Simulation summary

r2SCAN gives an O atom (bonded to 2 In and 1 Ga; to 2 In, 1 Ga and 1 Zn without the defect; 2.91 Å from the defect) at interstitial H (charge -1; as H on metal; nearest metals Ga at 1.6 Å, In at 2.9 Å, Zn at 2.9 Å, In at 3.1 Å and Zn at 3.1 Å) in a-InGaZnO$_{4}$ at a low density of 4.75 g/cm³ (remark: not checked against measurements; a learned potential made the glass; the structure isn't a minimum in HSE06; usually not the lowest form at this charge; includes a lasting rearrangement of the glass; without the cell's charged background, about 0.2 eV higher per unit of positive charge; with the core hole its sign may differ) an O 1s BE shift (initial state only) vs. mean O BE of the defect-free film of -0.36 eV and an initial-state O 1s core-level shift (CLS) from the same atom's binding energy in the pristine structure of -0.32 eV.
r2SCAN gives an O atom (bonded to 4 Ga; 3.96 Å from the defect) at an O vacancy holding one H (charge +1; as H on metal; the missing O was bonded to 2 Ga and 1 Zn; nearest metals Ga at 1.9 Å, Ga at 2.0 Å, Ga at 3.2 Å, Ga at 3.3 Å and Zn at 3.5 Å) in amorphous Ga-Zn oxide (Ga:Zn = 5:1) (remark: not checked against measurements; a learned potential made the glass; without the cell's charged background, about 0.2 eV higher per unit of positive charge; with the core hole its sign may differ) an O 1s BE shift (initial state only) vs. mean O BE of the defect-free film of 0.46 eV and an initial-state O 1s core-level shift (CLS) from the same atom's binding energy in the pristine structure of 0.14 eV.
r2SCAN gives an O atom (of a hydroxyl; neighbours In at 2.10 Å (which has 6 O), In at 2.17 Å (5 O); H at 0.966 Å; 0.97 Å from the defect) at interstitial H (charge -1; as a hydroxyl; nearest metals In at 2.4 Å, In at 2.5 Å, In at 2.6 Å, Ga at 2.8 Å and In at 3.1 Å) in amorphous In-Ga oxide (In:Ga = 2:1) (remark: not checked against measurements; a learned potential made the glass; the structure isn't a minimum in HSE06; it may ionize in a larger cell; metals trap two of the electrons, and in HSE06 such forms are almost never as stable as charge +1; without the cell's charged background, about 0.2 eV higher per unit of positive charge; with the core hole its sign may differ) an O 1s BE shift (initial state only) vs. mean O BE of the defect-free film of -0.38 eV and an initial-state O 1s core-level shift (CLS) from the same atom's binding energy in the pristine structure of -0.45 eV.
r2SCAN predicts that an O atom (bonded to 2 In, 1 Ga and 1 Zn; 3.94 Å from the defect) at interstitial H (charge +1; as a hydroxyl; nearest metals Zn at 2.4 Å, In at 2.5 Å, In at 2.8 Å, Ga at 2.9 Å and Zn at 2.9 Å) in amorphous multicomponent oxide with In, Ga and Zn cations in a mole ratio of 1:3:2 (remark: not checked against measurements; a learned potential made the glass; without the cell's charged background, about 0.2 eV higher per unit of positive charge; with the core hole its sign may differ) has an O 1s BE shift (initial state only) vs. mean O BE of the defect-free film of 0.41 eV and an initial-state O 1s core-level shift (CLS) from the same atom's binding energy in the pristine structure of 0.19 eV.